Calculated properties

amorphous SiO2 with 4.1 OH per nm², N atom (in C12H33HfN4; bonded to H, 2 C and Hf; donating an H bond to O) of reacted Hf(NEtMe)4 (turned into C12H33HfN4 (with H from the slab, on O)), coverage 0.69 per nm²
functional: HSE06 ΔSCF on r2SCAN+rVV10 geometries
remark: its lab check passed, but had no case like this; one small patch, and a learned potential made the glass; the surface is metastable, as it has a lower form; other products may be lower
N 1s binding energy (referenced to the vacuum level of the adsorbate-free surface, calibrated to one measured line): 404.76 eV

NH₂- and NH-covered beta-phase Si₃N₄(0001) (6.0 and 6.0 per nm², respectively), surface N atom (bonded to 2 H and Si, and to Hf of the adsorbate; donating an H bond to N; level with the adsorbate-free surface's top heavy atom) beside intact adsorbed Hf(OMe)4, surface coverage 0.67 nm⁻²
functional: HSE06 ΔSCF on r2SCAN+rVV10 geometries
remark: its lab check passed, but had no case like this
N 1s binding energy (referenced to the vacuum level of the adsorbate-free surface, calibrated to one measured line): 402.52 eV
N 1s core-level shift with respect to the substrate line: 2.08 eV

NH-terminated TiN(111) (1 ML of NH on the sites of the next N layer), surface N atom (bonded to 6 Ti; 2.3 Å below the surface's top heavy atom; one of 12 alike)
functional: r2SCAN ΔSCF on r2SCAN+rVV10 geometries
remark: its lab check passed, but had no case like this; an idealized termination
binding energy of the N 1s photoemission line (zero at the Fermi level, calibrated using one measured line): 397.12 eV
N 1s core-level shift with respect to the substrate line: -0.10 eV
N 1s initial-state shift vs. the substrate line: -0.13 eV
final-state relaxation term in BE(N 1s) − BE(substrate N 1s): 0.03 eV

HfO₂(001) (monoclinic, clean surface), N atom (bonded to 2 C, and to Hf of the surface) of intact adsorbed pyridine, surface coverage 0.95 nm⁻²
functional: PBEsol ΔSCF on r2SCAN+rVV10 geometries
remark: its lab check passed, but had no case like this; the surface is metastable, as it has a lower form; a bond of the surface opens
N 1s binding energy (referenced to the vacuum level of the adsorbate-free surface, calibrated to one measured line): 405.81 eV

Al₀.₂₅Ga₀.₇₅N(0001) with an overlayer of Al₂O₃, mean line of the regular N atoms inside the Al0.25Ga0.75N in a stack
functional: HSE06 ΔSCF
remark: one small model of the interface; the glass has partly ordered
N 1s binding energy relative to the Al₀.₂₅Ga₀.₇₅N VBM, calibrated to one measured peak: 395.01 eV

bare α-Al₂O₃ (0001) substrate, N atom (bonded to 2 H and N, and to Al of the surface) of intact adsorbed N2H4, surface coverage 0.73 nm⁻²
functional: HSE06 ΔSCF on r2SCAN+rVV10 geometries
N 1s binding energy (referenced to the vacuum level of the adsorbate-free surface, calibrated to one measured line): 407.23 eV

bare (110)-oriented molybdenum surface, N atom (in C10H24MoN3; bonded to 2 C and Mo) of reacted Mo(NtBu)2(NMe2)2 (split into C10H24MoN3 (on Mo) and C2H6N (on Mo)), surface coverage 0.65 nm⁻²
functional: RPBE ΔSCF on r2SCAN+rVV10 geometries
remark: its lab check passed, but had no case like this; other products may be lower
binding energy of the N 1s photoemission line (zero at the Fermi level, calibrated using one measured line): 398.01 eV

clean surface of InGaZnO₄ in the amorphous phase, N atom (in C2H6N; bonded to 2 C, and to Ga of the surface) of the adsorbed product of the step Ta(NMe2)5 → Ta(NMe2)4* + NMe2*, surface coverage 0.86 nm⁻²
functional: PBEsol ΔSCF on r2SCAN+rVV10 geometries
remark: its lab check passed, but had no case like this; one small patch, and a learned potential made the glass; the product may have lower forms
N 1s binding energy (referenced to the vacuum level of the adsorbate-free surface, calibrated to one measured line): 404.07 eV

bare (111)-oriented iridium surface, N atom (bonded to 2 C and Zr; one of 2 alike) of intact adsorbed Zr(NMe2)4, surface coverage 0.98 nm⁻²
functional: r2SCAN ΔSCF on r2SCAN+rVV10 geometries
remark: its lab check passed, but had no case like this
binding energy of the N 1s photoemission line (zero at the Fermi level, calibrated using one measured line): 397.35 eV

Ru(0001) with a quarter monolayer of atomic oxygen adsorbed at hcp hollows in a (2×2) arrangement, N atom (in H3N2; bonded to 2 H and N, and to Ru of the surface) of the adsorbed product of the step N2H4 → NHNH2* + H* (N2H4 dissociates at a bond to H), surface coverage 0.99 nm⁻²
functional: r2SCAN ΔSCF on r2SCAN+rVV10 geometries
remark: the product may have lower forms
binding energy of the N 1s photoemission line (zero at the Fermi level, calibrated using one measured line): 400.58 eV